{"formula": "NiCuPbF6", "sg": "#163", "xc": "HSE06", "sizes of the largest moments within atomic spheres (Ni) [μB]": 1.75, "sizes of the largest moments within atomic spheres (Cu) [μB]": 0.83}
{"formula": "Mn8CaO16", "sg": "#7", "xc": "HSE06", "sizes of the largest moments within atomic spheres (Mn) [μB]": 3.27}
{"formula": "Cs3PoF8", "sg": "#121", "xc": "HSE06", "sizes of the largest moments within atomic spheres (Po) [μB]": 0.14, "sizes of the largest moments within atomic spheres (F) [μB]": 0.10}
{"formula": "FeYSbO6", "sg": "#149", "xc": "HSE06", "sizes of the largest moments within atomic spheres (Fe) [μB]": 3.36, "sizes of the largest moments within atomic spheres (O) [μB]": 0.11}
{"formula": "InFeAg2O4", "sg": "#164", "xc": "HSE06", "sizes of the largest moments within atomic spheres (Fe) [μB]": 4.08}
{"formula": "MnTlLiCl4", "sg": "#11", "xc": "HSE06", "sizes of the largest moments within atomic spheres (Mn) [μB]": 4.45}
{"formula": "Ni2CuLi3O6", "sg": "#12", "xc": "HSE06", "sizes of the largest moments within atomic spheres (Cu) [μB]": 1.08, "sizes of the largest moments within atomic spheres (Ni) [μB]": 0.86, "sizes of the largest moments within atomic spheres (O) [μB]": 0.39}
{"formula": "BaCd2CoF8", "sg": "P2/m", "xc": "HSE06", "sizes of the largest moments within atomic spheres (Co) [μB]": 2.67}
{"formula": "Cr3MnP6Te2O24", "sg": "#1", "xc": "HSE06", "sizes of the largest moments within atomic spheres (Mn) [μB]": 4.04, "sizes of the largest moments within atomic spheres (Cr) [μB]": 2.48, "sizes of the largest moments within atomic spheres (Te) [μB]": 0.19}
{"formula": "FeRb3Cl5", "sg": "#97", "xc": "HSE06", "sizes of the largest moments within atomic spheres (Fe) [μB]": 3.48}
{"formula": "SnCr2MnO6", "sg": "#146", "xc": "HSE06", "sizes of the largest moments within atomic spheres (Mn) [μB]": 4.16, "sizes of the largest moments within atomic spheres (Cr) [μB]": 2.49}
{"formula": "Cr2Ca3O8", "sg": "#5", "xc": "HSE06", "sizes of the largest moments within atomic spheres (Cr) [μB]": 0.77}
{"formula": "CuBa2N2", "sg": "#139", "xc": "HSE06", "sizes of the largest moments within atomic spheres (N) [μB]": 0.33, "sizes of the largest moments within atomic spheres (Cu) [μB]": 0.22}
{"formula": "BaMnF6", "sg": "Fm-3m", "xc": "HSE06", "sizes of the largest moments within atomic spheres (Mn) [μB]": 2.53}
{"formula": "OsAgOCl4", "sg": "#2", "xc": "HSE06", "sizes of the largest moments within atomic spheres (Os) [μB]": 0.23, "sizes of the largest moments within atomic spheres (Ag) [μB]": 0.10}
{"formula": "Li2Fe2O(PO4)2F", "sg": "P1", "xc": "HSE06", "sizes of the largest moments within atomic spheres (Fe) [μB]": 3.93}
{"formula": "Rh4Pd3SrO12", "sg": "#204", "xc": "HSE06", "sizes of the largest moments within atomic spheres (Rh) [μB]": 0.30, "sizes of the largest moments within atomic spheres (Pd) [μB]": 0.29, "sizes of the largest moments within atomic spheres (O) [μB]": 0.13}
{"formula": "Mn3O5F", "sg": "#2", "xc": "HSE06", "sizes of the largest moments within atomic spheres (Mn) [μB]": 3.36, "sizes of the largest moments within atomic spheres (O) [μB]": 0.11}
{"formula": "Mn2TiP12", "sg": "#15", "xc": "HSE06", "sizes of the largest moments within atomic spheres (Mn) [μB]": 0.84, "sizes of the largest moments within atomic spheres (Ti) [μB]": 0.68}
{"formula": "Fe2CuCsCl8", "sg": "#12", "xc": "HSE06", "sizes of the largest moments within atomic spheres (Fe) [μB]": 3.91, "sizes of the largest moments within atomic spheres (Cl) [μB]": 0.15}
{"formula": "BaMnS2O8", "sg": "#12", "xc": "HSE06", "sizes of the largest moments within atomic spheres (Mn) [μB]": 4.25}
{"formula": "LaNiO3", "sg": "Pm-3m", "xc": "HSE06", "sizes of the largest moments within atomic spheres (Ni) [μB]": 1.18}
{"formula": "CoAg2Cs3Cl9", "sg": "#164", "xc": "HSE06", "sizes of the largest moments within atomic spheres (Co) [μB]": 2.61}
{"formula": "Ba3U2O4N3", "sg": "Immm", "xc": "HSE06", "sizes of the largest moments within atomic spheres (U) [μB]": 0.88}